- gaseous SeO2F2, name: difluorodioxoselenium: binary-encounter-Bethe (BEB) theory on G0W0 levels//ωB97X-D3(BJ) (remark: not checked against measurements) total EI cross section (15 eV) 0.162 Å², total EI cross section (20 eV) 1.23 Å², total EI cross section (30 eV) 3.66 Å², total EI cross section (50 eV) 6.33 Å², total EI cross section (70 eV) 7.42 Å², total EI cross section (100 eV) 7.86 Å²
- gaseous AsO2(OH), name: hydroxodioxoarsenic: binary-encounter-Bethe (BEB) theory on G0W0 levels//ωB97X-D3(BJ) (remark: not checked against measurements) total EI cross section (15 eV) 0.501 Å², total EI cross section (20 eV) 2.02 Å², total EI cross section (30 eV) 4.48 Å², total EI cross section (50 eV) 6.92 Å², total EI cross section (70 eV) 7.73 Å², total EI cross section (100 eV) 7.89 Å²